{"compound": "wurtzite aluminum nitride", "space_group": "P6_3mc", "system": "Y–vacancy defect pair (Y_Al–V_Al), most stable geometry for each charge state", "method": "HSE06 hybrid DFT", "remark": "not checked against measurements", "lowest principal value of the elastic dipole (positive if it expands the crystal) (charge -3, Fermi level at the valence band top) [eV]": -10.2, "middle principal value of the elastic dipole (positive if it expands the crystal) (charge -3, Fermi level at the valence band top) [eV]": 41.6, "highest principal value of the elastic dipole (positive if it expands the crystal) (charge -3, Fermi level at the valence band top) [eV]": 43.4}
{"compound": "c-silicon", "system": "substitutional Co (Co_Si), most stable geometry for each charge state", "method": "HSEsol", "lowest principal value of the elastic dipole (positive if it expands the crystal) (charge -1, Fermi level at the valence band top) [eV]": -7.5, "middle principal value of the elastic dipole (positive if it expands the crystal) (charge -1, Fermi level at the valence band top) [eV]": 0.3, "highest principal value of the elastic dipole (positive if it expands the crystal) (charge -1, Fermi level at the valence band top) [eV]": 0.3}
{"compound": "ferroelectric orthorhombic hafnia", "system": "Si on the Hf site (Si_Hf), most stable geometry for each charge state", "method": "HSE06 hybrid DFT", "remark": "the supercell may bias an open shell's anisotropy; not checked against measurements", "lowest principal value of the elastic dipole (positive if it expands the crystal) (charge +1, Fermi level at the valence band top) [eV]": -11.9, "middle principal value of the elastic dipole (positive if it expands the crystal) (charge +1, Fermi level at the valence band top) [eV]": -2.4, "highest principal value of the elastic dipole (positive if it expands the crystal) (charge +1, Fermi level at the valence band top) [eV]": 5.0}
{"compound": "hexagonal gallium nitride", "system": "Ta on the Ga site (Ta_Ga), most stable geometry for each charge state", "method": "r2SCAN meta-GGA", "remark": "not checked against measurements", "lowest principal value of the elastic dipole (positive if it expands the crystal) (charge +2, Fermi level at the valence band top) [eV]": 2.7, "middle principal value of the elastic dipole (positive if it expands the crystal) (charge +2, Fermi level at the valence band top) [eV]": 11.7, "highest principal value of the elastic dipole (positive if it expands the crystal) (charge +2, Fermi level at the valence band top) [eV]": 11.7}
{"compound": "β-Si3N4", "space_group": "P63/m", "system": "C on Si's site next to a vacancy of N, in its lowest form at each charge", "method": "HSE06 hybrid DFT", "remark": "not checked against measurements", "lowest principal value of the elastic dipole (positive if it expands the crystal) (charge +3, Fermi level at the valence band top) [eV]": -20.9, "middle principal value of the elastic dipole (positive if it expands the crystal) (charge +3, Fermi level at the valence band top) [eV]": -0.4, "highest principal value of the elastic dipole (positive if it expands the crystal) (charge +3, Fermi level at the valence band top) [eV]": 10.9}
{"compound": "4H-silicon carbide", "system": "B–O defect pair (B_Si–O_C), most stable geometry for each charge state", "method": "DD-r2SCAN", "remark": "not checked against measurements", "lowest principal value of the elastic dipole (positive if it expands the crystal) (charge 0) [eV]": -15.1, "middle principal value of the elastic dipole (positive if it expands the crystal) (charge 0) [eV]": -13.7, "highest principal value of the elastic dipole (positive if it expands the crystal) (charge 0) [eV]": 4.2}
{"compound": "monoclinic zirconium dioxide", "space_group": "P2_1/c", "system": "Mn on the Zr site (Mn_Zr), most stable geometry for each charge state", "method": "DD-r2SCAN", "remark": "the supercell may bias an open shell's anisotropy; not checked against measurements", "lowest principal value of the elastic dipole (positive if it expands the crystal) (charge -1, Fermi level at the valence band top) [eV]": -6.6, "middle principal value of the elastic dipole (positive if it expands the crystal) (charge -1, Fermi level at the valence band top) [eV]": 0.6, "highest principal value of the elastic dipole (positive if it expands the crystal) (charge -1, Fermi level at the valence band top) [eV]": 1.5}
{"compound": "HfZrO4", "space_group": "Pc", "system": "interstitial Ta, an ordered alloy, in the lowest form on its migration path", "method": "GGA-PBEsol", "remark": "a rival form or path lies close; the supercell may bias an open shell's anisotropy; not checked against measurements", "lowest principal value of the elastic dipole (positive if it expands the crystal) (charge +2, Fermi level at the valence band top) [eV]": 18.2, "middle principal value of the elastic dipole (positive if it expands the crystal) (charge +2, Fermi level at the valence band top) [eV]": 24.4, "highest principal value of the elastic dipole (positive if it expands the crystal) (charge +2, Fermi level at the valence band top) [eV]": 28.6}
{"compound": "anatase titanium dioxide", "system": "Sn on the Ti site (Sn_Ti), most stable geometry for each charge state", "method": "r2SCAN meta-GGA", "remark": "the supercell may bias an open shell's anisotropy; not checked against measurements", "lowest principal value of the elastic dipole (positive if it expands the crystal) (charge +1, Fermi level at the valence band top) [eV]": 8.0, "middle principal value of the elastic dipole (positive if it expands the crystal) (charge +1, Fermi level at the valence band top) [eV]": 9.8, "highest principal value of the elastic dipole (positive if it expands the crystal) (charge +1, Fermi level at the valence band top) [eV]": 12.4}
{"compound": "hexagonal lanthana", "space_group": "P-3m1", "system": "Al–H defect pair (Al_La–H_i), most stable geometry for each charge state", "method": "r2SCAN meta-GGA", "remark": "not checked against measurements", "lowest principal value of the elastic dipole (positive if it expands the crystal) (charge +1, Fermi level at the valence band top) [eV]": -10.5, "middle principal value of the elastic dipole (positive if it expands the crystal) (charge +1, Fermi level at the valence band top) [eV]": -8.1, "highest principal value of the elastic dipole (positive if it expands the crystal) (charge +1, Fermi level at the valence band top) [eV]": 4.0}
{"compound": "cubic diamond (carbon)", "system": "substitutional N (N_C), most stable geometry for each charge state", "method": "r2SCAN meta-GGA", "lowest principal value of the elastic dipole (positive if it expands the crystal) (charge 0) [eV]": -3.4, "middle principal value of the elastic dipole (positive if it expands the crystal) (charge 0) [eV]": -3.4, "highest principal value of the elastic dipole (positive if it expands the crystal) (charge 0) [eV]": 20.3}
{"compound": "monoclinic gallium(III) oxide", "system": "Mg on the Ga site (Mg_Ga), most stable geometry for each charge state", "method": "DD-r2SCAN", "remark": "the supercell may bias an open shell's anisotropy; not checked against measurements", "lowest principal value of the elastic dipole (positive if it expands the crystal) (charge +1, Fermi level at the valence band top) [eV]": 4.3, "middle principal value of the elastic dipole (positive if it expands the crystal) (charge +1, Fermi level at the valence band top) [eV]": 7.3, "highest principal value of the elastic dipole (positive if it expands the crystal) (charge +1, Fermi level at the valence band top) [eV]": 8.6}
{"compound": "wurtzite zinc oxide", "space_group": "P6_3mc", "system": "Cu on the Zn site (Cu_Zn), most stable geometry for each charge state", "method": "HSE06 hybrid DFT", "remark": "not checked against measurements", "lowest principal value of the elastic dipole (positive if it expands the crystal) (charge +1, Fermi level at the valence band top) [eV]": -1.2, "middle principal value of the elastic dipole (positive if it expands the crystal) (charge +1, Fermi level at the valence band top) [eV]": 0.0, "highest principal value of the elastic dipole (positive if it expands the crystal) (charge +1, Fermi level at the valence band top) [eV]": 3.2}
{"compound": "rutile tin dioxide", "space_group": "P4_2/mnm", "system": "N–vacancy defect pair (N_O–V_O), most stable geometry for each charge state", "method": "r2SCAN meta-GGA", "remark": "not checked against measurements", "lowest principal value of the elastic dipole (positive if it expands the crystal) (charge +1, Fermi level at the valence band top) [eV]": -1.8, "middle principal value of the elastic dipole (positive if it expands the crystal) (charge +1, Fermi level at the valence band top) [eV]": 6.7, "highest principal value of the elastic dipole (positive if it expands the crystal) (charge +1, Fermi level at the valence band top) [eV]": 8.2}
{"compound": "cubic boron nitride", "system": "Ru interstitial (Ru_i), minimum-energy geometry along the jump path", "method": "r2SCAN meta-GGA", "remark": "a rival form or path lies close; not checked against measurements", "lowest principal value of the elastic dipole (positive if it expands the crystal) (charge +1, Fermi level at the valence band top) [eV]": 40.0, "middle principal value of the elastic dipole (positive if it expands the crystal) (charge +1, Fermi level at the valence band top) [eV]": 57.1, "highest principal value of the elastic dipole (positive if it expands the crystal) (charge +1, Fermi level at the valence band top) [eV]": 81.1}
{"compound": "hcp cobalt", "system": "H interstitial (H_i), minimum-energy geometry along the jump path", "method": "RPBE", "remark": "a rival form or path lies close; this method missed its lab check", "lowest principal value of the elastic dipole (positive if it expands the crystal) [eV]": 1.6, "middle principal value of the elastic dipole (positive if it expands the crystal) [eV]": 2.8, "highest principal value of the elastic dipole (positive if it expands the crystal) [eV]": 2.8}